Crystal; Case; Functional; Remark; Charge state stable throughout the band gap of Si0.25Ge0.75 [e]
an O vacancy near the interface of SiO2 on relaxed Si0.25Ge0.75(001); 3.1 Å into the amorphous SiO2 from interface 1, at a site bonded to 2 Si; r2SCAN; "one site in one model; shallow levels aren't counted"; 0.00